Simulation summary

Within RPBE//r2SCAN+rVV10, the reaction O-H* + HfCl4 → O-HfCl3* + HCl (first ligand exchange) on hydroxylated monoclinic HfO2(-111) surface with terminal and bridging OH densities of 2.3 and 2.3 nm⁻², respectively (1.31 nm² cell) (remark: not checked against measurements) is found to have a reaction energy with both reactants and products at infinite separation of -0.15 eV, a pre-desorption reaction energy, from separated reactants to adsorbed products of 0.05 eV and an energy of desorption of the gaseous product of -0.21 eV.
A surface Co atom (bonded to 7 Si, and to O of the adsorbate; 0.7 Å below the adsorbate-free surface's top heavy atom) beside intact adsorbed HCHO on bare CoSi2(111) slab whose topmost trilayer is Si–Co–Si (coverage 0.91 per nm²) was studied in RPBE ΔSCF on r2SCAN+rVV10 geometries (remark: its lab check passed, but had no case like this), where its ΔEB(Co 2p3/2) relative to the substrate line equals -0.39 eV.
An In atom (bonded to 6 O; 3.35 Å from the defect) at interstitial H (charge +1; as a hydroxyl; nearest metals In at 2.6 Å, In at 2.6 Å, Ga at 2.7 Å, In at 3.1 Å and Zn at 3.2 Å) in amorphous phase of In-Ga-Zn-O with 10:1:1 cation stoichiometry was studied in r²SCAN (remark: not checked against measurements; a learned potential made the glass; without the cell's charged background, about 0.2 eV higher per unit of positive charge; with the core hole its sign may differ), where its initial-state In 1s core-level binding energy shift relative to the In average in the defect-free film equals 0.34 eV and its defect-induced initial-state shift in the In 1s binding energy of the same atom equals -0.04 eV.
Co single atom + V_S(top) + V_S(bottom), nearest pair, in free-standing 1T-SnS2 monolayer (where it lands, in a periodic sheet of 46 atoms) was studied in r2SCAN+rVV10, where its highest occupied level relative to vacuum on the atom side equals -5.78 eV and its absolute LUMO level on the vacuum scale, atom side equals -5.16 eV.
Within B2GP-PLYP-D3(BJ)//ωB97X-D3(BJ), the gas-phase dissociative electron attachment e⁻ + PH2(OiPr) → PH(OiPr) + H⁻ (remark: not checked against measurements) is found to have a thermodynamic threshold (T = 0 K) of 2.66 eV.
Within r2SCAN on r2SCAN+rVV10 geometries, an F atom (bonded to Al of the surface; F-surface Al 1.66 Å) of reacted MoF6 (split into F4Mo (on Al and O) and 2 × F (on Al)) on bare α-Al2O3 (0001) substrate (coverage 0.73 per nm²) (remark: other products may be lower) is found to have an initial-state Bader charge of F (no core hole) of -0.84 e, a Bader atomic charge q(F) in the core-hole final state, hole charge counted of 0.01 e and an increase in the adsorbate's Bader electron population with the core hole (an overestimate of the charge transfer) of 0.19.
Within a collision-limit estimate on ωB97M-V//PBE0-D3(BJ), the gas-phase reaction InBr3(C2H4) → InBr3 + C2H4 (remark: not checked against measurements) is found to have an upper-limit estimate of log10(k∞ / s⁻¹) at T = 200 °C of 11.4, an upper-limit estimate of log10(k∞ / s⁻¹) at T = 300 °C of 12.3 and an upper-limit estimate of log10(k∞ / s⁻¹) at T = 400 °C of 13.0.
Within r2SCAN with semicore states, a Zn atom (bonded to 4 O at 1.90 to 2.02 Å) in amorphous phase of In-Ga-Zn-O with 1:2:1 cation stoichiometry (defect-free, quenched sample 4) (remark: such values missed their lab check; a learned potential made the glass) is found to have a ⁶⁷Zn NMR quadrupolar coupling parameter C_Q of 20.0 MHz.
a Ga dangling bond (backed by three N) with Si in place of the Ga near the interface of SiO2 on the polar faces of Al0.25Ga0.75N (0.6 Å into the Al0.25Ga0.75N from interface 1, the metal face, (0001), of Al0.25Ga0.75N against SiO2) was studied in HSE06 (remark: one site in one model; the defect moves or rebonds away from this site; this method missed its lab check), where its isotropic 29Si hyperfine splitting constant of the atom bearing the most spin density, in the -1 charge state equals -853.4 MHz.
Within PBEsol + Boltzmann transport, fcc Cu(111) with one substitutional Si atom per cell in its top layer (89 Å² surface cell) (remark: the same calculation in r2SCAN missed its lab check) is found to have a 1 - p (0 for a specular surface) of 0.445, a one surface's contribution to (ρ − ρ0)d in a thick film of 5.14 μΩ cm nm, a diffuse-scattering cross-section of a single defect of 21.6 Å² and a defect-induced increase in the resistivity-thickness product, scaled to a defect density of 1 nm⁻² of 2.50 μΩ cm nm.
Within B3LYP-D4/C-PCM with no outer waters, [ZrF(H2O)7]3+ in water (dodecahedral, singlet) is found to have a r(Zr–F) of 1.950 Å, a minimum Zr–O(H2O) bond distance of 2.218 Å and a Zr–H2O bond length (max) of 2.319 Å.
Within transition-state theory on ωB97M(2)//PBE0-D3(BJ), the gas-phase reaction AlH2(OMe) → AlH3 + HCHO (remark: not checked against measurements; the saddle lies below the separated products) is found to have a log10 of the high-pressure-limit rate constant in s⁻¹ at 200 °C of -7.5, a log10 of the high-pressure-limit rate constant in s⁻¹ at 300 °C of -3.9 and a log10 of the high-pressure-limit rate constant in s⁻¹ at 400 °C of -1.3.
Within r²SCAN, a Zn atom (bonded to 4 O; 2.59 Å from the defect) at an O vacancy (charge 0; the missing O was bonded to 2 In and 2 Zn; nearest metals Zn at 1.7 Å, In at 1.8 Å, In at 2.5 Å, Zn at 2.6 Å and Zn at 3.5 Å) in amorphous In-Ga-Zn oxide (In:Ga:Zn = 1:1:2) (remark: such values missed their lab check; a learned potential made the glass) is found to have a ⁶⁷Zn NMR quadrupolar coupling parameter C_Q of 22.2 MHz and a ηQ of 0.17.
Within detailed balance with unit sticking on RPBE//rev-vdW-DF2, WO2 adsorbed on Si-terminated t-WSi2(112) (remark: the same calculation in rev-vdW-DF2 missed its lab check on binding energies; the surface itself rearranges) is found to have a log10 of the thermal desorption rate constant k_des in s⁻¹ at 200 °C of -33.3, a log10 of the thermal desorption rate constant k_des in s⁻¹ at 300 °C of -24.4 and a log10 of the thermal desorption rate constant k_des in s⁻¹ at 400 °C of -18.2.
Within r2SCAN+rVV10, the reaction Si-O + H2O → Si-OH + H-O of one molecule with one Si-O bond in HfSiO4 (amorphous) (at one 1.59 Å bond picked for a low transition state, with the attacked Si bonded to 4 O, and the leaving O to 1 Si and 1 Hf at an angle of 117° to the bond, at the transition state) (remark: a learned potential made the glass; other bonds change too; the attacked bond doesn't fully break) is found to have an imaginary frequency (rest of the glass fixed) of 53 1/cm, a distance between the attacked Si and the leaving O of 1.68 Å, a distance between the attacked Si and the O of the molecule of 2.17 Å, an internuclear distance r from the transferred H to the O of the attacking molecule of 1.96 Å and a distance between the leaving-group oxygen and the transferring hydrogen of 0.97 Å.
Within r2SCAN+rVV10, an isolated slab of 4 cation layers cleaved from bulk rutile GeO2 (P42/mnm) along the (100) plane (bare) (remark: not checked against measurements) is found to have a mean surface M–(μ_2-O) bond distance of 1.81 Å, an average Bader charge of surface O_2c of -1.17 e, a mean surface M–(μ_3-O) bond distance of 1.93 Å and an average Bader charge of surface O_3c of -1.27 e.
Within PBE0-D3(BJ), the gas-phase reaction GaCl2(NEtMe) → GaCl2 + NEtMe is found to have a Ga-L bond length in the reactant (L = leaving ligand, bound through N) of 1.786 Å, a total Wiberg-Mayer bond order to the leaving ligand of 1.00, a relaxed stretching force constant of the bond being broken of 414 N/m, a total Bader charge of the departing ligand in the reactant complex of -0.46 e and an electronic dissociation energy to unrelaxed fragments of 316 kJ/mol.
Within optB88-vdW//rev-vdW-DF2, the reaction AlH2(Cp)* → AlH(Cp)* + H* on Al-terminated γ-TiAl(110) (remark: this method puts whole depositions too far uphill; a bond is so stretched that an adsorbate may be little more than its pieces) is found to have a surface reaction energy ΔE, each adsorbate in its own cell of -0.29 eV.
the aqueous-phase ligand substitution [La(HO2)(H2O)7]²⁺ + HO2⁻ → [La(HO2)2(H2O)5]⁺ + 2 H2O (ligand, in any protonation state: peroxide) was studied in r2SCAN-D4/SMD//B3LYP-D4 with no outer waters (remark: the same calculation in ωB97M-V/SMD missed its lab check; the method's mean absolute error on like measurements is 8.8 log units), where its log K for binding at 25 °C equals 9.3.
gaseous GeMe3Cl⁺ (doublet, cation of: chlorotrimethylgermane) was studied in ωB97X-D3(BJ), where its zero-point vibrational energy equals 2.974 eV.
Si on Mo's site in free-standing monolayer 2H-MoSe2 was studied in rev-vdW-DF2 (remark: such values missed their lab check), where its (-/2-) defect level above the top of the valence band equals 1.62 eV, its (-/2-) defect level below the bottom of the conduction band equals -0.12 eV and its ε(-1/-2) − E_vac equals -3.92 eV.
Anti-site disordering in Al3V in I4/mmm (D022 structure, long-range order parameter 0.75, where 1 is ordered and 0 random) was studied in r2SCAN on PBEsol geometries (remark: run without spin, though such a defect may be magnetic), where its approximate relative contribution of aluminum to the PDOS at EF equals 11 % and its approximate relative contribution of vanadium to the PDOS at EF equals 89 %.
gaseous GeH3(NMe2) (name: (dimethylamino)germane) was studied in binary-encounter-Bethe (BEB) theory on Hartree-Fock orbitals with an ωB97M-V threshold (remark: not checked against measurements), where its total ionisation cross section σ_ion for 10 eV electrons equals 0.297 Å², its total ionisation cross section σ_ion for 12 eV electrons equals 0.646 Å², its total ionisation cross section σ_ion for 15 eV electrons equals 1.79 Å², its total ionisation cross section σ_ion for 20 eV electrons equals 4.49 Å², its total ionisation cross section σ_ion for 30 eV electrons equals 8.55 Å² and its total ionisation cross section σ_ion for 50 eV electrons equals 11.7 Å².
Within PBEsol + Boltzmann transport with a constant relaxation time, 1T-NiTe2 (r2SCAN structure) (remark: the same calculation in r2SCAN missed its lab check on Hall coefficients for a constant mean free path; without dispersion, so weakly bound layers or chains may lie too far apart; a component's sign depends on the scattering that is assumed) is found to have an ordinary Hall coefficient R0 at 295 K in a weak field parallel to a (negative for electron-like carriers) of -0.488 ×10⁻¹⁰ m³/C, a normal Hall coefficient at 295 K in a weak magnetic field parallel to c (negative for n-type conduction) of -0.857 ×10⁻¹⁰ m³/C and a direction-averaged initial slope dρ_H/dB of the ordinary Hall resistivity at 295 K (negative if electron-like) of -0.611 ×10⁻¹⁰ m³/C.